Computed values

baddeleyite-type hafnium oxide, point defect Hfᵢ, charge +1, spin 1/2, about C1 symmetry, nucleus: Hf with 7 O at 2.11 to 2.26 Å and 1 Hf at 2.72 Å, 2.72 Å from the atom with the most spin
functional: DFT-HSE06
remark: hardly checked against measurements for such a metal; the orbital term is left out, and may be large; the isotropic part lacks core polarization
principal ¹⁷⁷Hf hyperfine value (smallest in size): 65.5 MHz
principal ¹⁷⁷Hf hyperfine value (middle in size): 74.5 MHz
principal ¹⁷⁷Hf hyperfine value (largest in size): 108 MHz

HfZrO4 (space group Pc), vacancy of O next to a vacancy of O, polar orthorhombic phase, Hf and Zr in alternate (001) planes, charge -1, spin 1/2, on the O site with 2 Hf and 2 Zr at a mean 2.19 Å and the O site with 2 Hf and 2 Zr at a mean 2.19 Å, about C1 symmetry, nucleus: Hf with 5 O at 2.03 to 2.21 Å, 3.31 Å from the atom with the most spin
functional: DFT-HSE06
remark: hardly checked against measurements for such a metal; this charge is never the stable one; the isotropic part lacks core polarization
principal ¹⁷⁷Hf hyperfine value (smallest in size): 65.3 MHz
principal ¹⁷⁷Hf hyperfine value (middle in size): 67.1 MHz
principal ¹⁷⁷Hf hyperfine value (largest in size): 81.3 MHz